Relaxed structures from a DFT study of a Si vacancy near the interface of nitrided SiO2 on the polar faces of 4H-SiC

They can include metastable forms and reference structures, such as a clean host or a free molecule. Learned potentials proposed many of the starting structures, and made any amorphous part.

A periodic cell (C83H3N13O62Si121, charge -2), relaxed in r2SCAN:
282
Lattice="11.0972 0 0 -0.4268 11.089 0 -0.4669 -0.38 26.8402" pbc="T T T"
C 7.98 0.709 0.542
C 2.024 2.07 0.712
C 3.282 7.295 0.701
C 0.206 7.957 0.687
C 10.126 2.952 0.793
C 6.333 6.524 0.761
N 5.001 1.384 0.925
C 1.21 5.068 0.862
N 8.371 8.791 0.872
N 5.391 9.568 0.854
N 2.443 10.257 0.934
N 10.54 10.978 0.882
N 7.091 3.615 0.971
N 4.189 4.293 0.972
N 9.247 5.833 0.997
Si 9.732 1.143 1.313
Si 5.019 7.86 1.3
Si 1.987 8.557 1.345
Si 10.043 9.294 1.307
Si 7.094 10.003 1.259
Si 1.569 0.331 1.371
Si 6.677 1.909 1.365
Si 3.756 2.596 1.377
Si 0.759 3.345 1.436
Si 8.774 4.148 1.445
Si 5.839 4.784 1.448
Si 2.937 5.522 1.439
Si 8.043 7.086 1.412
Si 4.13 10.761 1.375
Si -0.163 6.263 1.48
C 1.57 0.395 3.238
C 9.686 1.15 3.192
C 6.71 1.859 3.248
C 4.982 7.779 3.205
C 1.984 8.502 3.224
C 10.121 9.248 3.204
C 7.115 10.027 3.161
C 3.71 2.597 3.264
C 0.741 3.348 3.295
C 8.829 4.099 3.304
C 5.853 4.834 3.307
C 2.876 5.571 3.3
C -0.123 6.301 3.316
C 7.967 7.067 3.269
C 4.134 10.738 3.254
Si 8.826 10.499 3.85
Si 6.277 0.137 3.888
Si 3.276 0.872 3.905
Si 0.296 1.611 3.886
Si 8.413 2.355 3.9
Si 5.426 3.093 3.908
Si 2.449 3.836 3.922
Si 10.544 4.582 3.939
Si 7.557 5.343 3.936
Si 4.578 6.069 3.914
Si 1.579 6.801 3.92
Si 9.675 7.56 3.943
Si 6.695 8.303 3.862
Si 3.693 9.011 3.88
Si 0.708 9.756 3.905
C 9.628 7.393 5.749
C 0.883 9.802 5.716
C 8.712 10.596 5.651
C 6.261 0.133 5.786
C 3.299 0.895 5.795
C 0.306 1.617 5.774
C 8.418 2.366 5.79
C 5.434 3.093 5.794
C 2.45 3.84 5.804
C 10.556 4.571 5.814
C 7.538 5.317 5.812
C 4.574 6.061 5.8
C 1.582 6.797 5.807
C 6.685 8.277 5.766
C 3.713 8.998 5.784
Si 1.573 0.355 6.398
Si 9.703 1.073 6.378
Si 6.716 1.852 6.41
Si 3.732 2.605 6.413
Si 0.736 3.334 6.409
Si 8.835 4.095 6.407
Si 5.848 4.82 6.423
Si 2.867 5.572 6.418
Si -0.146 6.347 6.424
Si 7.993 7.061 6.421
Si 4.997 7.784 6.417
Si 1.967 8.531 6.431
Si 7.163 9.988 6.389
Si 4.131 10.729 6.411
C 1.596 0.363 8.286
C 9.702 1.089 8.269
C 6.715 1.854 8.308
C 3.739 2.602 8.298
C 0.745 3.33 8.297
C 8.835 4.084 8.287
C 5.85 4.816 8.318
C 2.882 5.559 8.303
C -0.124 6.301 8.305
C 7.983 7.034 8.322
C 5 7.771 8.316
C 2.014 8.504 8.335
C 7.143 9.983 8.296
C 4.145 10.721 8.316
C 10.146 9.233 8.484
Si 8.005 0.612 8.92
Si 5.005 1.359 8.933
Si 2.039 2.067 8.886
Si 10.1 2.821 8.859
Si 7.139 3.586 8.929
Si 4.149 4.323 8.947
Si 1.164 5.091 8.892
Si 9.276 5.806 8.93
Si 6.285 6.544 8.943
Si 8.458 8.767 8.918
Si 5.438 9.491 8.935
Si -0.536 10.937 8.909
Si 3.292 7.281 8.955
Si 0.286 8.029 8.955
Si 2.43 10.227 8.95
C 10.094 2.83 10.72
C 7.998 0.625 10.834
C 5.001 1.359 10.84
C 2.055 2.064 10.757
C 7.145 3.59 10.835
C 1.175 5.094 10.763
C 9.28 5.797 10.847
C 6.281 6.536 10.849
C -0.095 -0.087 10.858
C 4.155 4.322 10.866
C 3.291 7.263 10.874
C 0.307 7.991 10.897
C 8.404 8.766 10.853
C 5.42 9.479 10.851
C 2.429 10.221 10.878
Si 0.74 3.325 11.155
Si 9.723 1.136 11.435
Si 6.711 1.863 11.437
Si 8.875 4.06 11.434
Si 7.996 7.046 11.441
Si 10.128 9.272 11.444
Si 1.593 0.389 11.501
Si 3.712 2.593 11.461
Si 5.873 4.816 11.476
Si 2.852 5.535 11.489
Si -0.108 6.269 11.495
Si 4.996 7.747 11.491
Si 1.993 8.484 11.499
Si 7.129 9.988 11.454
Si 4.145 10.718 11.461
C 0.741 3.319 12.885
C 9.731 1.167 13.348
C 6.692 1.878 13.318
C 8.006 7.049 13.318
C 3.697 2.604 13.382
C 8.908 4.044 13.367
C 5.912 4.826 13.403
C 2.833 5.497 13.441
C 4.978 7.719 13.427
C 1.981 8.481 13.398
C 10.121 9.306 13.392
C 7.117 10.005 13.355
C 4.145 10.707 13.365
C 1.601 0.411 13.512
C -0.121 6.241 13.465
Si 6.264 0.153 13.949
Si 0.365 1.829 13.907
Si 8.415 2.353 13.929
Si 2.22 3.729 13.897
Si -0.367 4.375 13.908
Si 7.671 5.324 13.931
Si 3.695 8.979 13.943
Si 8.816 10.546 13.947
Si 3.34 0.881 14.015
Si 5.431 3.121 13.988
Si 9.686 7.579 13.958
Si 6.709 8.259 13.978
Si 4.561 5.961 14.055
Si 1.574 6.727 14.089
Si 0.722 9.74 14.073
C 0.742 3.293 15.208
H 6.72 8.252 15.462
O 3.646 0.966 15.649
O 8.393 2.191 15.578
O 7.957 5.442 15.557
O 3.505 8.94 15.576
O 8.565 10.733 15.594
N 6.309 0.404 15.704
O 4.563 5.684 15.708
N 9.517 7.77 15.682
N 5.385 3.101 15.761
N 0.744 9.43 15.838
N 1.64 6.794 15.882
Si 7.932 0.75 16.193
Si 5.067 1.461 16.297
H 0.728 3.269 16.298
Si 2.142 8.439 16.297
Si 8.992 6.317 16.436
Si 5.018 4.493 16.729
O 10.36 5.443 16.735
Si -0.614 8.773 16.706
Si 0.616 6.261 17.188
O 6.122 5.165 17.73
O 0.033 7.686 17.747
O 7.928 0.868 17.778
O 3.917 3.933 17.834
O 8.227 6.771 17.763
O 2.593 8.43 17.834
O 9.758 9.683 17.841
O 4.914 1.516 17.921
Si 6.877 6.348 18.524
O 1.165 5.661 18.622
O 5.957 7.676 18.694
O 0.285 0.649 18.825
Si 4.001 2.591 18.75
O 2.516 1.992 18.971
Si 10.011 10.471 19.22
Si 7.626 0.39 19.277
O 6.034 10.342 19.33
Si 2.47 8.858 19.367
O 2.082 10.429 19.395
Si 1.722 0.745 19.573
Si 5.539 8.838 19.744
O 9.007 -0.232 19.801
O 7.431 5.816 19.941
Si 0.68 6.384 20.03
O 3.95 8.779 20.004
O 7.408 1.74 20.137
O 10.137 6.225 20.122
O 1.434 7.844 20.107
O 4.624 2.812 20.218
O -0.377 9.813 20.563
Si 8.8 5.529 20.757
O 8.922 3.898 20.866
O 6.232 8.447 21.145
O 1.402 0.878 21.171
Si 7.913 2.713 21.343
O 1.183 5.657 21.393
Si 5.121 2.62 21.741
Si 0.202 10.682 21.832
O 6.541 3.39 21.902
O 5.437 1.078 22.147
O 8.565 6.146 22.22
O 7.591 10.428 22.157
O 8.646 1.837 22.493
Si 6.602 9.209 22.507
O 3.971 3.122 22.742
O 10.514 0.047 22.773
O 1.261 9.916 22.79
Si 8.959 0.331 23.01
Si 1.278 5.789 23
O 5.302 9.816 23.241
O 2.324 6.936 23.44
Si 5.278 0.246 23.532
O 1.825 4.379 23.538
Si 7.724 6.611 23.501
O 7.332 8.166 23.454
O 6.394 5.704 23.661
O -0.117 6.128 23.724
O 3.714 0.236 23.85
Si 3.175 3.664 24.035
Si 2.033 10.37 24.155
O 8.605 0.007 24.568
O 4.581 7.321 24.638
O 6.14 0.877 24.764
O 4.195 4.683 24.76
Si 5.287 5.87 24.824
O 8.632 6.54 24.81
Si 2.988 7.531 24.785
O 2.578 9.07 24.913
O 1.498 0.144 25.108
O 2.64 2.532 25.052
Si 10.122 6.053 25.105
O -0.059 2.164 25.199
O 8.272 2.364 25.333
O 9.974 4.467 25.436
Si 7.595 0.868 25.53
Si 1.415 1.66 25.691
Si 9.73 2.915 25.828
O 2.545 6.708 26.111
O -0.282 7.15 26.107
O 6.107 5.886 26.199
H 0.793 4.693 26.612

A periodic cell (C83H3N13O62Si121, charge -2), relaxed in r2SCAN:
282
Lattice="11.0972 0 0 -0.4268 11.089 0 -0.4669 -0.38 26.8402" pbc="T T T"
C 7.984 0.738 0.532
C 2.023 2.082 0.727
C 3.296 7.32 0.734
C 0.213 7.983 0.708
C 10.133 2.993 0.768
C 6.346 6.552 0.794
N 4.999 1.4 0.921
C 1.215 5.095 0.887
N 8.376 8.82 0.906
N 5.408 9.593 0.879
N 2.447 10.27 0.95
N 10.547 11.002 0.882
N 7.095 3.641 0.966
N 4.196 4.309 0.984
N 9.254 5.868 1.013
Si 9.735 1.183 1.28
Si 5.038 7.89 1.331
Si 10.046 9.329 1.327
Si 7.112 10.043 1.29
Si 1.568 0.337 1.389
Si 6.676 1.932 1.355
Si 3.757 2.61 1.383
Si 0.758 3.364 1.44
Si 8.78 4.176 1.435
Si 1.991 8.58 1.376
Si 4.136 10.779 1.384
Si 5.846 4.805 1.459
Si 2.948 5.541 1.453
Si -0.161 6.292 1.506
Si 8.061 7.12 1.451
C 9.689 1.229 3.122
C 6.7 1.883 3.234
C 5.015 7.81 3.237
C 10.125 9.285 3.216
C 7.137 10.084 3.203
C 1.561 0.382 3.273
C 3.708 2.604 3.271
C 0.744 3.358 3.302
C 8.829 4.128 3.294
C 5.864 4.856 3.317
C 2.895 5.583 3.311
C 8.002 7.106 3.325
C 1.988 8.521 3.268
C 4.134 10.754 3.261
C -0.124 6.328 3.352
Si 6.27 0.167 3.897
Si 3.266 0.875 3.909
Si 0.274 1.617 3.896
Si 8.403 2.383 3.868
Si 5.423 3.111 3.909
Si 2.449 3.842 3.927
Si 10.546 4.587 3.943
Si 7.571 5.37 3.939
Si 4.597 6.093 3.927
Si 1.599 6.8 3.935
Si 6.734 8.368 3.907
Si 3.708 9.026 3.901
Si 8.886 10.62 3.865
Si 9.713 7.624 3.984
Si 0.677 9.739 3.95
C 8.374 2.321 5.75
C 6.217 0.167 5.787
C 3.231 0.843 5.8
C 0.201 1.526 5.774
C 5.41 3.114 5.796
C 2.425 3.813 5.805
C 10.549 4.563 5.811
C 7.594 5.362 5.816
C 4.604 6.09 5.811
C 1.611 6.762 5.808
C 6.77 8.39 5.811
C 3.702 8.998 5.796
C 9.784 7.668 5.889
C 0.612 9.635 5.869
Si 9.455 0.821 6.289
Si 1.489 0.312 6.399
Si 6.682 1.867 6.404
Si 3.699 2.58 6.41
Si 0.685 3.276 6.398
Si 8.845 4.055 6.396
Si 5.871 4.846 6.423
Si 2.885 5.551 6.418
Si -0.106 6.342 6.441
Si 8.045 7.128 6.434
Si 5.029 7.833 6.429
Si 4.109 10.717 6.419
Si 1.952 8.481 6.462
Si 7.17 10.176 6.52
C 10.623 8.768 6.687
C 9.669 1.051 8.241
C 10.149 9.203 8.168
C 1.57 0.337 8.282
C 6.698 1.848 8.309
C 3.725 2.582 8.294
C 0.73 3.299 8.285
C 8.825 4.057 8.274
C 5.854 4.811 8.316
C 2.882 5.537 8.301
C -0.128 6.257 8.306
C 7.991 7.033 8.322
C 4.998 7.764 8.324
C 2.031 8.487 8.349
C 4.127 10.713 8.325
C 7.082 9.975 8.39
Si 10.086 2.778 8.827
Si 7.985 0.608 8.941
Si 4.992 1.347 8.935
Si 2.021 2.046 8.875
Si 7.131 3.572 8.925
Si 4.147 4.305 8.94
Si 1.162 5.057 8.882
Si 9.276 5.775 8.921
Si 6.282 6.54 8.939
Si 0.292 7.997 8.865
Si 8.438 8.77 8.893
Si -0.57 10.928 8.865
Si 3.294 7.257 8.957
Si 5.401 9.475 8.971
Si 2.421 10.211 8.951
C 2.042 2.04 10.747
C 10.085 2.802 10.7
C -0.117 -0.141 10.809
C 7.981 0.619 10.846
C 4.99 1.343 10.842
C 7.137 3.576 10.831
C 1.17 5.072 10.753
C 9.273 5.773 10.833
C 6.279 6.528 10.845
C 8.433 8.761 10.815
C 4.15 4.303 10.86
C 3.284 7.241 10.874
C 0.287 7.984 10.85
C 5.4 9.46 10.876
C 2.42 10.204 10.874
Si 0.727 3.304 11.141
Si 9.71 1.109 11.414
Si 6.697 1.853 11.44
Si 8.87 4.036 11.421
Si 8 7.03 11.42
Si 7.123 9.975 11.439
Si 1.579 0.363 11.478
Si 3.701 2.574 11.456
Si 5.868 4.803 11.471
Si 2.845 5.513 11.485
Si -0.114 6.257 11.468
Si 4.985 7.728 11.498
Si 1.978 8.465 11.479
Si 10.132 9.244 11.456
Si 4.132 10.703 11.469
C 0.732 3.302 12.872
C 9.729 1.145 13.329
C 6.683 1.864 13.318
C 8.004 7.039 13.299
C 7.114 9.985 13.343
C 3.688 2.589 13.378
C 8.902 4.027 13.354
C 5.906 4.812 13.398
C 2.826 5.479 13.438
C -0.127 6.227 13.448
C 4.971 7.7 13.429
C 1.97 8.463 13.383
C 10.117 9.289 13.387
C 4.133 10.693 13.369
C 1.589 0.394 13.497
Si 6.256 0.137 13.944
Si 0.356 1.814 13.895
Si 8.411 2.336 13.915
Si 2.21 3.713 13.888
Si -0.375 4.36 13.893
Si 7.667 5.31 13.917
Si 9.683 7.561 13.95
Si 3.685 8.962 13.934
Si 8.809 10.53 13.938
Si 3.33 0.868 14.011
Si 5.423 3.108 13.986
Si 6.704 8.242 13.97
Si 4.554 5.945 14.054
Si 1.566 6.709 14.081
Si 0.718 9.724 14.065
C 0.731 3.278 15.196
O 7.957 5.433 15.542
H 6.724 8.233 15.453
O 3.637 0.956 15.646
O 8.395 2.174 15.562
O 3.493 8.924 15.566
O 8.558 10.718 15.584
N 6.303 0.391 15.7
O 4.56 5.672 15.706
N 9.514 7.756 15.673
N 5.38 3.09 15.76
N 0.737 9.417 15.829
N 1.63 6.779 15.876
Si 7.928 0.738 16.184
Si 5.06 1.45 16.294
H 0.715 3.255 16.286
Si 2.132 8.424 16.29
Si 8.989 6.305 16.429
Si 5.017 4.484 16.729
O 10.355 5.43 16.735
Si -0.62 8.762 16.699
Si 0.61 6.249 17.19
O 6.121 5.159 17.73
O 0.026 7.677 17.74
O 7.929 0.864 17.768
O 3.914 3.929 17.832
O 8.222 6.763 17.752
O 2.587 8.417 17.826
O 9.758 9.676 17.836
O 4.908 1.511 17.919
Si 6.874 6.346 18.522
O 1.161 5.657 18.627
Si 3.994 2.587 18.748
O 5.955 7.675 18.689
O 0.276 0.648 18.821
O 2.508 1.989 18.958
Si 10.006 10.466 19.217
Si 7.623 0.388 19.268
O 6.028 10.344 19.317
Si 2.465 8.857 19.356
O 2.073 10.426 19.374
Si 1.716 0.742 19.563
Si 5.535 8.84 19.735
O 9.001 -0.241 19.792
O 7.433 5.829 19.944
Si 0.684 6.384 20.037
O 3.946 8.782 19.991
O 7.407 1.741 20.124
O 10.141 6.226 20.132
O 1.43 7.848 20.102
O 4.606 2.814 20.22
O -0.38 9.815 20.563
Si 8.8 5.531 20.761
O 8.921 3.9 20.852
O 6.222 8.458 21.139
O 1.407 0.875 21.163
Si 7.909 2.718 21.329
O 1.198 5.672 21.405
Si 5.116 2.635 21.741
Si 0.202 10.685 21.831
O 6.539 3.404 21.882
O 5.436 1.093 22.142
O 7.591 10.433 22.149
O 8.567 6.135 22.23
O 8.639 1.844 22.482
Si 6.597 9.218 22.501
O 10.512 0.061 22.764
O 3.984 3.147 22.757
O 1.256 9.925 22.798
Si 8.956 0.339 23.002
Si 1.298 5.813 23.013
O 5.303 9.832 23.239
O 7.326 8.17 23.441
Si 5.278 0.263 23.529
Si 7.736 6.622 23.511
O 2.348 6.954 23.457
O 1.842 4.404 23.559
O 6.416 5.705 23.697
O -0.097 6.167 23.73
O 3.713 0.255 23.841
Si 3.19 3.684 24.056
Si 2.036 10.386 24.158
O 8.602 0.021 24.56
O 4.601 7.337 24.654
O 6.141 0.901 24.756
O 4.213 4.698 24.789
O 8.655 6.592 24.814
Si 3.008 7.553 24.805
Si 5.306 5.887 24.855
O 2.595 9.093 24.918
O 1.504 0.162 25.113
O 2.652 2.549 25.069
Si 10.14 6.09 25.11
O -0.044 2.193 25.194
O 8.284 2.383 25.316
O 9.98 4.501 25.421
Si 7.598 0.891 25.52
Si 1.421 1.677 25.701
Si 9.74 2.948 25.811
O 2.568 6.743 26.14
O -0.258 7.168 26.126
O 6.127 5.922 26.231
H 0.786 4.731 26.637

A periodic cell (C83H3N13O62Si121, charge +1, net moment 1 μB), relaxed in r2SCAN:
282
Lattice="11.0972 0 0 -0.4268 11.089 0 -0.4669 -0.38 26.8402" pbc="T T T"
C 8.011 0.705 0.562
C 2.046 2.071 0.723
C 3.31 7.298 0.701
C 0.231 7.957 0.708
C 10.145 2.94 0.816
C 6.371 6.527 0.769
N 5.029 1.39 0.93
C 1.226 5.072 0.891
N 8.418 8.798 0.936
N 5.444 9.577 0.887
N 10.572 10.976 0.923
N 7.115 3.617 0.985
N 4.213 4.3 0.982
N 9.271 5.832 1.037
N 2.479 10.261 0.95
Si 9.745 1.135 1.33
Si 5.057 7.862 1.28
Si 2.019 8.566 1.33
Si 10.085 9.3 1.32
Si 7.14 10.02 1.284
Si 1.605 0.334 1.351
Si 6.706 1.911 1.357
Si 3.78 2.602 1.36
Si 0.778 3.341 1.435
Si 8.795 4.139 1.445
Si 5.864 4.789 1.443
Si 2.962 5.526 1.432
Si 8.079 7.084 1.437
Si 4.175 10.771 1.36
Si -0.147 6.264 1.498
C 5.018 7.777 3.201
C 2.031 8.509 3.248
C 7.17 10.029 3.224
C 4.177 10.743 3.25
C 1.617 0.4 3.262
C 9.704 1.115 3.25
C 6.734 1.862 3.251
C 3.737 2.609 3.26
C 0.758 3.343 3.305
C 8.848 4.088 3.314
C 5.877 4.84 3.311
C 2.895 5.577 3.303
C 8.015 7.072 3.317
C 10.184 9.257 3.272
C -0.116 6.314 3.36
Si 6.312 0.146 3.887
Si 3.334 0.889 3.882
Si 0.314 1.612 3.886
Si 8.429 2.347 3.902
Si 5.452 3.099 3.901
Si 2.468 3.839 3.913
Si 10.557 4.574 3.934
Si 7.579 5.335 3.935
Si 4.599 6.07 3.908
Si 1.604 6.797 3.911
Si 6.716 8.299 3.878
Si 3.753 9.018 3.856
Si 0.791 9.769 3.854
Si 8.884 10.456 3.919
Si 9.71 7.589 3.98
C 6.309 0.136 5.787
C 3.329 0.879 5.772
C 0.317 1.569 5.773
C 8.444 2.308 5.792
C 5.45 3.094 5.79
C 2.448 3.847 5.796
C 10.548 4.602 5.81
C 7.573 5.32 5.813
C 4.579 6.066 5.796
C 1.572 6.845 5.797
C 6.684 8.273 5.784
C 3.734 9.026 5.762
C 9.675 7.718 5.901
C 8.932 10.314 5.872
Si 1.64 0.381 6.37
Si 9.715 1.038 6.418
Si 6.725 1.856 6.423
Si 3.742 2.618 6.412
Si 0.74 3.344 6.412
Si 8.843 4.068 6.415
Si 5.859 4.825 6.427
Si 2.876 5.578 6.419
Si -0.148 6.367 6.434
Si 7.965 7.054 6.445
Si 4.996 7.777 6.428
Si 2.064 8.532 6.411
Si 7.133 9.972 6.435
Si 4.178 10.74 6.418
C 9.72 9.136 6.582
C 10.034 9.231 8.124
C 1.568 0.326 8.234
C 9.678 1.096 8.277
C 6.699 1.858 8.307
C 3.721 2.597 8.283
C 0.724 3.328 8.28
C 8.819 4.079 8.281
C 5.833 4.814 8.311
C 2.861 5.563 8.288
C -0.148 6.301 8.289
C 7.952 7.03 8.323
C 4.971 7.775 8.311
C 1.973 8.533 8.284
C 7.1 9.986 8.314
C 4.132 10.727 8.306
Si 7.97 0.62 8.941
Si 4.99 1.365 8.942
Si 2.019 2.071 8.867
Si 10.081 2.828 8.869
Si 7.12 3.587 8.942
Si 4.13 4.323 8.95
Si 1.149 5.091 8.89
Si 9.247 5.795 8.938
Si 3.268 7.275 8.947
Si 0.241 8.031 8.891
Si 8.373 8.756 8.938
Si 2.424 10.236 8.95
Si -0.579 10.943 8.871
Si 6.248 6.536 8.955
Si 5.401 9.491 8.957
C 2.024 2.051 10.727
C 10.071 2.826 10.712
C 1.148 5.099 10.744
C -0.129 -0.125 10.791
C 7.971 0.626 10.83
C 4.978 1.362 10.83
C 7.123 3.592 10.831
C 9.253 5.793 10.832
C 6.252 6.538 10.843
C 3.254 7.269 10.848
C 0.251 8.025 10.813
C 8.396 8.77 10.827
C 5.395 9.478 10.848
C 2.41 10.225 10.849
C 4.127 4.322 10.853
Si 0.716 3.325 11.147
Si 9.696 1.128 11.423
Si 6.685 1.867 11.447
Si 8.851 4.055 11.443
Si 7.97 7.039 11.441
Si 1.567 0.379 11.485
Si 3.687 2.591 11.46
Si 5.847 4.814 11.487
Si 2.825 5.535 11.49
Si -0.139 6.276 11.476
Si 4.964 7.746 11.496
Si 1.958 8.494 11.472
Si 10.097 9.271 11.467
Si 7.102 9.992 11.459
Si 4.125 10.723 11.465
C 0.725 3.32 12.87
C 9.715 1.159 13.322
C 6.67 1.877 13.311
C 7.981 7.051 13.302
C 7.094 10.001 13.342
C 4.12 10.707 13.349
C 3.672 2.604 13.367
C 8.888 4.042 13.357
C 5.889 4.825 13.396
C 2.81 5.499 13.425
C -0.142 6.252 13.431
C 4.948 7.716 13.412
C 1.946 8.481 13.355
C 10.096 9.305 13.374
C 1.575 0.408 13.476
Si 0.344 1.831 13.893
Si 8.395 2.348 13.924
Si 2.199 3.73 13.891
Si -0.386 4.378 13.897
Si 7.649 5.324 13.931
Si 3.663 8.978 13.923
Si 8.79 10.545 13.944
Si 6.24 0.153 13.952
Si 3.317 0.881 14.006
Si 5.408 3.121 13.996
Si 9.661 7.579 13.958
Si 6.68 8.256 13.975
Si 4.536 5.957 14.062
Si 1.551 6.73 14.082
Si 0.7 9.738 14.066
C 0.721 3.293 15.191
O 7.945 5.448 15.542
H 6.687 8.247 15.455
O 3.466 8.944 15.543
O 3.624 0.964 15.629
O 8.383 2.179 15.562
O 8.543 10.729 15.578
N 6.288 0.404 15.694
O 4.539 5.675 15.7
N 9.492 7.776 15.668
N 5.361 3.1 15.755
N 0.72 9.429 15.812
N 1.622 6.798 15.859
Si 7.913 0.745 16.2
Si 5.043 1.459 16.301
H 0.703 3.268 16.28
Si 2.119 8.441 16.296
Si 8.981 6.318 16.436
Si 5.007 4.495 16.742
O 10.356 5.444 16.696
Si -0.635 8.779 16.701
Si 0.606 6.256 17.182
O 6.125 5.174 17.714
O 0.023 7.687 17.721
O 7.912 0.86 17.777
O 3.917 3.932 17.844
O 8.226 6.768 17.761
O 2.584 8.431 17.82
O 9.754 9.695 17.832
O 4.895 1.512 17.916
Si 6.876 6.347 18.534
O 1.158 5.66 18.609
O 5.961 7.675 18.699
O 0.279 0.651 18.834
Si 3.994 2.589 18.766
O 2.508 1.997 18.975
Si 10.009 10.47 19.226
Si 7.62 0.381 19.285
O 6.024 10.34 19.334
Si 2.467 8.858 19.36
O 2.076 10.427 19.377
Si 1.72 0.743 19.576
Si 5.534 8.835 19.749
O 9.001 -0.248 19.8
O 7.438 5.808 19.944
Si 0.684 6.379 20.03
O 3.944 8.771 19.996
O 7.414 1.733 20.143
O 10.144 6.217 20.119
O 1.429 7.84 20.092
O 4.627 2.798 20.229
O -0.376 9.806 20.565
Si 8.811 5.517 20.755
O 8.937 3.889 20.864
O 1.418 0.863 21.178
O 6.221 8.446 21.154
Si 7.927 2.708 21.343
O 1.195 5.662 21.4
Si 5.14 2.617 21.748
Si 0.212 10.67 21.832
O 6.558 3.388 21.907
O 5.451 1.075 22.169
O 8.586 6.127 22.228
O 7.593 10.428 22.168
O 8.658 1.837 22.505
Si 6.607 9.204 22.51
O 10.53 0.037 22.782
O 4.006 3.127 22.768
O 1.268 9.907 22.805
Si 8.976 0.327 23.001
Si 1.311 5.787 23.001
O 5.316 9.807 23.271
Si 5.289 0.238 23.544
Si 7.744 6.611 23.495
O 2.374 6.921 23.45
O 7.348 8.163 23.456
O 1.85 4.378 23.556
O 6.409 5.708 23.681
O -0.072 6.135 23.758
O 3.727 0.231 23.881
Si 3.204 3.672 24.047
Si 2.044 10.361 24.159
O 8.634 0.014 24.576
O 4.606 7.323 24.741
O 6.147 0.865 24.796
O 4.213 4.688 24.805
Si 5.317 5.865 24.848
O 8.65 6.541 24.816
Si 3.006 7.53 24.797
O 2.58 9.063 24.94
O 1.518 0.134 25.139
O 2.665 2.545 25.082
Si 10.138 6.058 25.107
O -0.041 2.167 25.221
O 8.28 2.37 25.366
Si 7.614 0.865 25.513
O 9.992 4.477 25.49
Si 1.439 1.66 25.677
Si 9.745 2.915 25.83
O 2.524 6.716 26.134
O -0.285 7.154 26.146
O 6.165 5.864 26.224
H 0.786 4.71 26.64
